{"formula": "a-Si:H with 10 at.% H (H₁₂Si₁₀₈ model)", "case": "reaction Si-H + CH3OH → Si-OCH3 + H2 of one molecule with one Si-H bond, at one 1.5 Å bond picked for a low transition state, with the attacked Si bonded to H at 1.50, Si at 2.35, Si at 2.45 and Si at 2.49 Å, and the leaving H to 1 Si", "xc": "r²SCAN+rVV10", "remark": "this method missed its lab check on reaction energies; a learned potential made the glass; some cells of the glass have a lower form; counted from a lower form of the glass", "ΔGr (byproduct removed to the gas phase, T = 25 °C, pi = 1 bar for every gas) [eV]": -0.72, "ΔGr (byproduct removed to the gas phase, T = 400 °C, pi = 1 bar for every gas) [eV]": -0.51, "ΔGr (byproduct removed to the gas phase, T = 900 °C, pi = 1 bar for every gas) [eV]": -0.29}